First-principles data

Q: What does r²SCAN give for wurtzite AlN with Zn on 16.7% of the cation sites and Ti on 16.7% of the cation sites ((0001) film at +2% biaxial strain, one quasi-random Al32Zn8Ti8N48 cell, single domain) (remark: not checked against measurements)?
A: The C11 is 313 GPa, the C12 is 119 GPa, the C13 is 114 GPa, the C33 is 242 GPa and the C44 is 105 GPa.

Task: estimate the HSE06 on r²SCAN geometries result for an O atom (bonded to 4 Zn; 2.98 Å from the defect) at an O vacancy (charge 0; the missing O was bonded to 1 Ga and 3 Zn; nearest metals Zn at 1.5 Å, Ga at 1.7 Å, Zn at 2.0 Å, Zn at 3.1 Å and Zn at 3.2 Å) in a-Ga-Zn-O (cation ratio Ga:Zn = 1:2) (remark: such values missed their lab check; a learned potential made the glass).
Answer: electric quadrupole coupling constant C_Q of the O-17 nucleus 2.70 MHz

Q: What does PBEsol on r²SCAN geometries give for ruthenium interstitial in amorphous Y2Si2O7 (total cell charge 0, mean over cells of the lowest-energy site) (remark: not checked against measurements; a learned potential made the glass)?
A: The solution energy referenced to bulk Ru is 3.86 eV and the E_sol (ref. free Ru atom) is -3.91 eV.

Q: What does rev-vdW-DF2 give for an ordered monolayer of the phosphonic acid C11H25O3P (R-PO(OH)2 → RPO3H* + H*, R = undecyl, H* on a surface anion) on clean (101) facet of anatase-phase TiO2 (3.45 molecules per square nanometre, with 2 in the computational cell) (remark: this kind of calculation missed its lab check; such tilts were far too large)?
A: The mean polar angle of the tail axes w.r.t. the surface normal is 53 °.

Task: estimate the RPBE//r²SCAN+rVV10 result for the reaction Hf* + CO(g) → Hf(CO)* at a top Hf atom (originally bonded to 6 F) on non-crystalline HfF4 (surface unit cell of 1.39 nm²) (remark: not checked against measurements; one site of one small amorphous model).
Answer: ligand-uptake reaction energy 0.01 eV

Task: estimate the LAK on r²SCAN geometries result for an In atom (bonded to 6 O; 3.98 Å from the defect) at an O vacancy (charge +2; the missing O was bonded to 1 Ga and 2 Zn; nearest metals Zn at 1.9 Å, Zn at 2.0 Å, Ga at 2.2 Å, Zn at 3.3 Å and Ga at 3.5 Å) in low-density amorphous InGaZnO4 (5.24 g/cm³) (remark: such values missed their lab check, which had only other elements; a learned potential made the glass).
Answer: nuclear quadrupole interaction constant C_Q(¹¹⁵In) 191 MHz

Task: estimate the rev-vdW-DF2//r²SCAN+rVV10 result for the reaction PH2* → PH* + H* (decomposition of an adsorbed fragment; the group's H moves to a surface Ge atom that is two bonds from its site, and its P atom bonds to a surface Ge atom that is two bonds from its site) at the two atoms of one dimer (Ge-PH2 and Ge-H) on Ge-terminated Si(001)-(2×1), clean apart from the reaction site, with Ge as the top atomic layer (surface cell area 2.36 nm²) (remark: not checked against measurements).
Answer: reaction energy to the product, at the best site found 0.07 eV

Task: estimate the r²SCAN+rVV10 result for the reaction O-[C3H9Si]* + MoCl5 → O-MoCl4* + [C3H9Si]Cl at a full inhibitor layer of (dimethylamino)trimethylsilane (bound by SiMe3(NMe2) + H* → SiC3H9* + C2H7N; 0.7 per nm²) on methylated amorphous SiO2 with 2.8 Si-CH3/nm² and 1.4 OH/nm² (model of SiOCH) (1.45 nm² surface unit cell) (remark: one patch of a glass that a learned potential made; the slab may have a lower form).
Answer: Si–Cl distance between the reacting atoms in the transition state 2.48 Å, Mo–O distance between the reacting atoms in the transition state 2.16 Å, Si–O distance between the reacting atoms in the transition state 2.37 Å and Mo–Cl distance between the reacting atoms in the transition state 2.38 Å

Q: What does transition-state theory on r²SCAN+rVV10 give for the reaction Mo(NMe2)4 → C8H23MoN4* + H* (by C-H scission; Mo(NMe2)4 = tetrakis(dimethylamido)molybdenum) at a full inhibitor layer of acetylacetone (enol) (bound by Hacac → C5H7O2* + ½ H2; 2.7 per nm²) on bare W(110) surface (10 Pa gas pressure, 1.48 nm² cell) (remark: not checked against measurements; a product has no bond to the surface, and might desorb; with estimated vibrations)?
A: The log10 of the reverse rate constant in s⁻¹ at 250 °C is 0.1.

Task: estimate the PBEsol on HSE06 geometries result for a complex of substitutional antimony and a carbon interstitial defect in c-Si (charge 0, spin 1/2, about Cs symmetry, nucleus: Si with 4 Si at 2.34 to 2.36 Å, 5.69 Å from the atom with the most spin, mean of 2 alike) (remark: the isotropic part lacks core polarization).
Answer: isotropic hyperfine constant a(²⁹Si) -11.2 MHz and anisotropic ²⁹Si hyperfine constant b (A∥ = a + 2b) -0.84 MHz

Task: estimate the LAK + a wind-force scattering model result for the migration of a lattice Al atom into a neighboring V_Al site in TaAl3 (I4/mmm) (2.71 Å hop from the Al 4d site to a symmetry-equivalent site, Δr = (-0.5, -0.5, 0) in fractional coordinates, D022 phase) (remark: the same calculation in r2SCAN missed its lab check; may be far off, as the crystal has few carriers; its sign is often wrong in transition metals).
Answer: K (= Z*w·ρ, j ∥ jump direction, negative along the electron flow) -74 uOhm cm

Q: What does harmonic transition-state theory on rev-vdW-DF2 give for scission of surface-bound Mo(OH)Cl4 into surface-bound MoCl4 and OH on Mo(110) (remark: this method missed its lab check on barriers)?
A: The log10 kf(200 °C) in s⁻¹ is 10.2, the log10 kf(300 °C) in s⁻¹ is 10.7, the log10 kf(400 °C) in s⁻¹ is 11.1 and the log10 of the reverse rate coefficient in s⁻¹ per surface site at 300 °C, for unit coverages of the reacting species is 1.4.